ωB97M(2) with measured sublimation enthalpies predicts that MoF<sub>5</sub>(g) + 5/3 SiH<sub>3</sub>CH<sub>3</sub>(g) = Mo(s) + 5/3 SiF<sub>3</sub>CH<sub>3</sub>(g) + 5/2 H<sub>2</sub>(g) (remark: the same calculation in ωB97M-V missed its lab check) has a reaction enthalpy at 298 K of -7.51 eV.

r2SCAN-D4//ωB97X-D3(BJ) predicts that the gas-phase DEA pathway of CoH(CO)<sub>2</sub> with CoH(CO)⁻ as the ionic fragment and CO as the neutral fragment (remark: not checked against measurements; the double hybrid and the other functionals disagree) has a 0 K thermochemical limit for the reaction of -0.09 eV.

DD-RSH-CAM gives As on N's site in Si2ON2 (space group Cmc21) a shortest As–Si bond length, q = +1 of 2.20 Å, an off-center distance of the As dopant, charge state +1 of 0.75 Å, a shortest As–Si bond length, q = 0 of 2.19 Å, an off-center distance of the As dopant, charge state 0 of 1.09 Å, a shortest As–Si bond length, q = -2 of 2.18 Å and an off-center distance of the As dopant, charge state -2 of 2.22 Å.

r2SCAN + a Boltzmann size-effect model predicts that CrB-type NbB ((011) top surface, current along [100], single crystal with fully diffuse surfaces) (remark: not checked against measurements; its bulk resistivity comes from a calculation that missed its lab check) has a thin-film resistivity at 295 K and 5 nm thickness of 35.4 micro-ohm cm, a thin-film resistivity at 295 K and 10 nm thickness of 24.6 micro-ohm cm and a thin-film resistivity at 295 K and 20 nm thickness of 18.6 micro-ohm cm.